First-principles data

When Al3NAs2 [I-4m2] is calculated with DFT-HSE06, the calculated energy band gap is 1.0 eV.

When La3InCu4O8 [R-3m] is calculated with DFT-PBEsol, the highest zone-center phonon frequency of the computed cell is 651.2 1/cm, the LaCuO2–InCuO2 mixing energy (R-3m endmembers as reference) is 48.44 meV per atom, the G_VRH is 27.05 GPa, the E_VRH is 75.17 GPa, the elastic constant C11 is 157.8 GPa and the elastic constant C12 is 74.29 GPa.

We ran mBEEF on YNiInSi2 [I-4m2] and found that its density of states N(E) averaged over approximately E_F ± 0.2 eV is 0.387 states/eV per atom.

When Ba4SbICl4 [Cm] is calculated with DFT-PBEsol, the bulk modulus B is 26 GPa.

When Mg2Zr2Al [I4/mmm] is calculated with PET-OMat-S (machine-learned potential) (remark: without LO-TO splitting), the maximum zone-center phonon frequency (no LO-TO splitting) is 306 1/cm.

When ordered Sr0.5Ca0.5Ag [Fm-3m] is calculated with DFT-HSE06, the bulk modulus B is 30 GPa.

When ScPdP [P-62m] is calculated with PET-OMat-S (machine-learned potential), the softest optical mode frequency at q = 0 (negative if unstable) is 81.69 1/cm.

We ran DFT (LDA) on Sc4PAsBi2 [P2/m] and found that its volume per atom is 22 Å3/atom.